First-principles data

* alpha′-Ag$_3$In: RPBE + Boltzmann transport (remark: the same calculation in r2SCAN missed its lab check) electron-phonon resistivity ρ$_e$-ph at T = 295 K 6.88 μΩ-cm, electron-phonon resistivity ρ$_e$-ph at T = 373 K 8.71 μΩ-cm, electron-phonon resistivity ρ$_e$-ph at T = 673 K 15.6 μΩ-cm
* N$_4$Si$_3$, N primary knock-on atom (PKA), β-Si3N4 structure, off the threefold axes, bonded to 3 Si, 182-atom cell at 0 K, kicked along [0.1 -0.05 -0.05 1], 38° from pointing at a bonded neighbour, on a line that passes 1.1 Å from the Si atom 1.4 Å ahead, one trajectory after a recoil of 20.6 eV: PBEsol on r²SCAN geometries (remark: not checked against measurements) excess energy of the relaxed damaged cell over the undamaged cell 10.22 eV
* low-density a-InGaZnO$_4$ model with ρ = 5.24 g·cm⁻³, Zn atom (bonded to 4 O; 3.34 Å from the defect) at an O vacancy (charge 0; the missing O was bonded to 3 In and 1 Zn; nearest metals In at 1.5 Å, In at 2.0 Å, Zn at 2.8 Å, In at 2.8 Å and In at 3.3 Å): r2SCAN meta-GGA (remark: not checked against measurements; a learned potential made the glass; with the core hole its sign may differ) initial-state zinc 1s core-electron binding energy minus its mean value in the film without defects -0.32 eV, defect-induced initial-state shift in the Zn 1s binding energy of the same atom -0.26 eV
* wurtzite Al$_{0.83}$Sc$_{0.17}$N with 16.7% Lu on the cation sublattice, stress-free, one quasi-random Al32Sc8Lu8N48 cell: GGA-PBEsol √(C$_{33}$^D/ρ) 7.21 km s⁻¹